First-principles data

KLaSn2O6 (P4/mmm), +2.4% biaxial strain in the (001) plane
functional: r2SCAN meta-GGA
relative change in the (001) interplanar spacing: -1.332 %

rhombohedral Al2 Lu1 O6 Sc1 (R32, no. 155)
functional: DFT (PBE)
average electron effective mass: 1.82 m_0

cubic Mo1 Ni2 Sn1 (Fm$\bar{3}$m, no. 225), under biaxial strain of +1.5% in the (001) plane
functional: DFT-LDA
magnetic moment per atom: 0.11 μB per atom

2H-tungsten(IV) telluride (P6$_{3}$/mmc, no. 194)
functional: DFT-LDA
mean atomic volume: 24.2 Å³ per atom

orthorhombic Si2 Ta1 Zr1 (Pmmm, no. 47)
functional: DFT-LDA
heat of formation: -0.43 eV/atom

tetragonal ordered Hf$_{0.5}$Zr$_{0.5}$Ga$_{3}$ (I4mm, no. 107)
functional: RPBE
density of states within about 0.2 eV of the Fermi energy: 0.225 states/eV per atom

orthorhombic Ba3 O9 Ti2 Zr1 (Pmm2, no. 25), pressure: 10 GPa
functional: r2SCAN meta-GGA
theoretical minimum direct band gap: 2.774 eV

cubic barium metatitanate, (001) in-plane biaxial strain of +2.4%, no out-of-plane cell relaxation
functional: DFT (PBE)
elastic strain energy: 16.51 meV/atom
average in-plane stress (tensile positive): 7.960 GPa